DFT results

r²SCAN+rVV10 gives amorphous Ge₄₇Te₃₁Ag₁₇Se₅ (remark: a learned potential made the glass) a dens. of 6.07 g/cm^3.

r²SCAN with HSE06's shift gives amorphous TiO₂-Nb₂O₅-Al₂O₃-La₂O₃ (molar ratio 73.4:12:8.9:5.7) (remark: a learned potential made the glass) a calculated optical band gap E_g from the Tauc plot of 4.161 eV and an index of refraction at 633 nm of 2.273.

r²SCAN+rVV10 predicts that amorphous Se₇₂Ge₂₈ (remark: a learned potential made the glass) has an average Born dynamical charge of germanium of 2.35 e and an average Born dynamical charge of selenium of -0.91 e.

r²SCAN+rVV10 predicts that amorphous HfO₂-La₂O₃-SrO (molar ratio 70.2:19:10.7) (remark: a learned potential made the glass) has a harmonic c_V at 100 K of 0.138 J g⁻¹ K⁻¹, a harmonic c_V at 150 K of 0.196 J g⁻¹ K⁻¹, a harmonic c_V at 200 K of 0.240 J g⁻¹ K⁻¹, a harmonic c_V at 250 K of 0.272 J g⁻¹ K⁻¹, a harmonic c_V at room temperature of 0.294 J g⁻¹ K⁻¹ and a harmonic c_V at 400 K of 0.322 J g⁻¹ K⁻¹.